DFT results

crystal  case  method  remark  minimum Sn-Mo distance from the solute [Å]  minimum Sn-N distance from the solute [Å]  minimum Sn-Si distance from the solute [Å]  QTAIM charge of the Sn solute [e]  Voronoi cell volume of the Sn solute [Å3]
Sn at the Mo(110)/β-Si₃N₄(0001) coincidence interface  most stable site, one solute atom per 1.05 nm², matched at 15:2 surface cells, rotated by 19.5°, Si3N4 strained by 3.6% and 1.5%  r2SCAN  an idealized interface, with no sites tried inside the Si3N4  2.71  2.98  3.29  -0.02  18.5